{"formula": "ordered GaP₀.₅As₀.₅", "sg": "No. 35", "case": "-3% strain along the [100] axis, no transverse cell relaxation", "xc": "DFT (LDA)", "me* [m_0]": 0.17}
{"formula": "Zr₃Si₅C₈", "sg": "No. 156", "case": "uniaxially strained by +2% along [0001]", "xc": "DFT (LDA)", "me* [m_0]": 0.80}
{"formula": "ScGe₂SbS₅", "case": "2D form, biaxial strain ε∥ = +0.5%", "xc": "DFT (PBE)", "remark": "doubtful: the k-points may have missed a band edge, or a crossing of bands", "me* [m_0]": 1.36}
{"formula": "MgZn3S2Se2", "sg": "P3m1", "case": "+3% uniaxial strain along [1-100]", "xc": "DFT (PBEsol)", "me* [m_0]": 0.15}
{"formula": "ilmenite-type ZnTiO3", "sg": "R-3", "xc": "mBJ", "remark": "doubtful", "me* [m_0]": 3.28}
{"formula": "α-TeO2", "sg": "P41212", "case": "+3% biaxial strain in the (100) plane, other dimensions held", "xc": "DFT (PBEsol)", "me* [m_0]": 0.90}
{"formula": "MoSSe", "sg": "No. 187", "case": "(0001)-plane biaxial strain: +1.2%", "xc": "DFT (LDA)", "me* [m_0]": 0.60}
{"formula": "MgZn₂O₃", "sg": "No. 156", "case": "under an applied pressure of 8 GPa", "xc": "DFT (PBE)", "me* [m_0]": 0.22}
{"formula": "Na2MgSe2", "sg": "Ibam", "case": "-1.2% uniaxial strain along [001]", "xc": "LAK", "me* [m_0]": 0.25}
{"formula": "O3-NaCoO₂", "sg": "No. 166", "xc": "DFT (PBEsol)", "me* [m_0]": 1.08}
{"formula": "14H-SiC", "sg": "No. 156", "case": "(101̄0)-plane biaxial strain: -0.75%", "xc": "PBE+D3", "me* [m_0]": 0.46, "experiment": "unstrained SiC (α, wurtzite, P63mc): electron mass = 0.6 m_e"}
{"formula": "Cs₃Bi₇Se₁₂", "sg": "No. 8", "xc": "DFT (r2SCAN)", "me* [m_0]": 0.23}
{"formula": "α-SeBr", "case": "under an applied pressure of 6 GPa", "xc": "DFT (r2SCAN)", "me* [m_0]": 0.44}
{"formula": "In3AlSb2As2", "sg": "C2", "xc": "DFT (r2SCAN)", "me* [m_0]": 0.04}
{"formula": "B₁₂PbSn", "sg": "No. 123", "xc": "GLLB-SC", "remark": "doubtful", "me* [m_0]": 0.27}
{"formula": "LiCO₂", "sg": "No. 14", "xc": "LAK", "me* [m_0]": 2.51}
{"formula": "ordered Hf₀.₇₅Zr₀.₂₅O₂", "sg": "No. 115", "case": "(100)-plane biaxial strain: +0.8%", "xc": "BLYP", "me* [m_0]": 1.01}
{"formula": "GeBi₂Sb₂Te₇", "sg": "No. 156", "case": "(0001)-plane biaxial strain: -3%", "xc": "rev-vdW-DF2", "me* [m_0]": 0.16}
{"formula": "HfSnSi₂O₈", "sg": "No. 6", "case": "+3% equibiaxial strain in (001), other strain components zero", "xc": "DFT (PBEsol)", "me* [m_0]": 0.36}
{"formula": "ZnH2O2", "case": "sheet", "xc": "LDA+U", "me* [m_0]": 0.52}
{"formula": "In₃AlGa₂Se₆", "case": "2D form, biaxial strain ε∥ = +1.2%", "xc": "PW91", "me* [m_0]": 0.18}
{"formula": "Pb₂ZrTiO₆", "sg": "No. 123", "xc": "LDA+U", "me* [m_0]": 0.27}
{"formula": "ordered Mg₀.₅Zn₀.₅O", "sg": "No. 156", "case": "(101̄0)-plane biaxial strain: -3%", "xc": "r²SCAN+D4", "me* [m_0]": 0.34}
{"formula": "AgTlGe₂O₆", "sg": "No. 148", "xc": "DFT (PBEsol)", "me* [m_0]": 0.29}
{"formula": "SiWO₅", "sg": "No. 107", "xc": "DFT (PBE)", "remark": "doubtful", "me* [m_0]": 1.06}
{"formula": "Y5InN6", "sg": "C2/m", "xc": "DFT (PBE)", "me* [m_0]": 0.26}
{"formula": "HgZn₇SeTe₇", "sg": "No. 6", "case": "uniaxially strained by +1% along [001]", "xc": "DFT (r2SCAN)", "me* [m_0]": 0.12}
{"formula": "CaAl2ZrO6", "sg": "R32", "xc": "DFT (PBE)", "me* [m_0]": 1.51}
{"formula": "ScGaIn2O6", "sg": "R3", "xc": "DFT (PBEsol)", "me* [m_0]": 0.28}
{"formula": "GeSiC2", "sg": "P-6m2", "case": "+0.5% uniaxial strain along [0001]", "xc": "PBE+D3(BJ)", "me* [m_0]": 0.40}
{"formula": "Sc₂Se₂Te", "case": "2D form", "xc": "revPBE", "me* [m_0]": 0.64}
{"formula": "BiSb₅Se₃Te₆", "case": "2D form, uniaxial strain εxx = +1.5%, x ∥ shortest lattice vector", "xc": "DFT (PBEsol)", "me* [m_0]": 0.09}